Calculated properties

amorphous InGaZnO4 (cooled at 270 K/ps), O vacancy holding one H (charge 0; as H on metal; the missing O was bonded to 1 In, 1 Ga and 2 Zn; nearest metals Ga at 1.8 Å, Zn at 1.9 Å, Zn at 2.2 Å, In at 2.4 Å and Zn at 3.4 Å) | HSE06 on r2SCAN geometries (remark: not checked against measurements; a learned potential made the glass; it may ionize in a larger cell; this form is never the stable one in HSE06) | overall ESR hyperfine broadening from In, Ga and H nuclei (standard deviation σ) 161.3 mT | standard deviation σ of the entire In, Ga and H hyperfine pattern in ESR after removing the nucleus with the largest contribution 55.6 mT | participation ratio (PR) of the spin density as a fraction of a roughly 170-atom cell 0.055
amorphous In-Ga-Zn-O (In:Ga:Zn = 2:1:1), O vacancy with one H 2.4 Å away (charge 0; as H on metal; the missing O was bonded to 1 In and 2 Ga; the metals nearest to the vacant site are In at 1.8 Å, In at 2.4 Å, Ga at 2.6 Å, Zn at 3.0 Å and Ga at 3.5 Å) | LAK on r2SCAN geometries (remark: not checked against measurements; a learned potential made the glass; this form is never the stable one in HSE06) | overall ESR hyperfine broadening from In, Ga and H nuclei (standard deviation σ) 598.8 mT | standard deviation σ of the entire In, Ga and H hyperfine pattern in ESR after removing the nucleus with the largest contribution 5.9 mT | participation ratio (PR) of the spin density as a fraction of a roughly 170-atom cell 0.025